{"compound": "Pd8InGe2", "space_group": "C2/m", "method": "r2SCAN meta-GGA", "real dielectric function ε1(633 nm)": -7.0, "Im(ε) at 633 nm": 15}
{"compound": "In2Ga", "space_group": "I4/mcm", "method": "r2SCAN meta-GGA", "real dielectric function ε1(633 nm)": -42, "Im(ε) at 633 nm": 20}
{"compound": "PdAsSe", "space_group": "P21/c", "method": "r2SCAN meta-GGA", "real dielectric function ε1(633 nm)": 5.1, "Im(ε) at 633 nm": 18}
{"compound": "CuAuAl4", "space_group": "#123", "method": "r2SCAN meta-GGA", "real dielectric function ε1(633 nm)": -1.1, "Im(ε) at 633 nm": 4.9}
{"compound": "Sc2Ni3Ge", "space_group": "#194", "method": "r2SCAN meta-GGA", "real dielectric function ε1(633 nm)": -1.0, "Im(ε) at 633 nm": 22}
{"compound": "ScZnGa", "space_group": "P63/mmc", "method": "r2SCAN meta-GGA", "real dielectric function ε1(633 nm)": -0.29, "Im(ε) at 633 nm": 14}
{"compound": "Mg6Ga2Al", "space_group": "#12", "method": "r2SCAN meta-GGA", "real dielectric function ε1(633 nm)": -34, "Im(ε) at 633 nm": 21}
{"compound": "LaMgAgGa", "space_group": "#216", "method": "r2SCAN meta-GGA", "real dielectric function ε1(633 nm)": -8.6, "Im(ε) at 633 nm": 22}
{"compound": "BaScIn", "space_group": "#129", "method": "r2SCAN meta-GGA", "real dielectric function ε1(633 nm)": 2.1, "Im(ε) at 633 nm": 14}
{"compound": "Mg3Pt3Al", "space_group": "#65", "method": "r2SCAN meta-GGA", "real dielectric function ε1(633 nm)": -9.6, "Im(ε) at 633 nm": 10}
{"compound": "YbGa2", "space_group": "#191", "method": "r2SCAN meta-GGA", "real dielectric function ε1(633 nm)": 8.4, "Im(ε) at 633 nm": 14}
{"compound": "Ca4Mg3In", "space_group": "#166", "method": "r2SCAN meta-GGA", "real dielectric function ε1(633 nm)": -7.4, "Im(ε) at 633 nm": 14}
{"compound": "La3IrIn3Si2", "space_group": "#189", "method": "r2SCAN meta-GGA", "real dielectric function ε1(633 nm)": 5.8, "Im(ε) at 633 nm": 25}
{"compound": "CuGaAl", "space_group": "P42/mmc", "method": "r2SCAN meta-GGA", "real dielectric function ε1(633 nm)": 5.1, "Im(ε) at 633 nm": 17}
{"compound": "Sc6CSe3S2", "space_group": "#12", "method": "r2SCAN meta-GGA", "real dielectric function ε1(633 nm)": 1.0, "Im(ε) at 633 nm": 5.4}
{"compound": "Cu2TiTe3", "space_group": "#12", "method": "r2SCAN meta-GGA", "real dielectric function ε1(633 nm)": 9.5, "Im(ε) at 633 nm": 14}